Calculations on GaLiCs2H4F2 in C2/m with PBEsol yield a volume of 15.8 Å³ per atom.
With LDA, we obtain for Sn2AsBr in Pmn2_1 (remark: doubtful: the gap is so narrow that the bands may be inverted) a hole mass (harmonic mean over directions) of 0.322 m_e.
With PBEsol, we obtain for the (001) facet of face-centered cubic platinum (d_slab = 13.7 Å) a surface energy of 2.27 J/m². Measurements on Pt (Fm-3m) find a mean surface energy of 2.28 J/m² (polycrystal).
With r2SCAN, we obtain for neutral Ag on the Cu site (AgCu) in SnCu2Ag in Cmcm (periodic cell with 32 atoms) a density of states within about 0.4 eV of the Fermi level of 0.264 states/eV per atom.
With PBE, we obtain for the (10-10) facet of 2H-aluminium phosphide (d_slab = 6.7 Å) a surface energy of 0.77 J/m².
Calculations on MoSiC2 in P3m1 with r2SCAN+rVV10 (remark: doubtful: it includes the strain energy of another functional's geometry) yield a formation energy of 0.14 eV per atom.
Calculations on an atomically thin sheet of MoSeTe in R3m (number of layers: 1) with LDA (remark: doubtful) yield an ionization energy of 5.00 eV.
With PBE, we obtain for Ta6CN2 in P312 a volume of 13.6 Å³ per atom.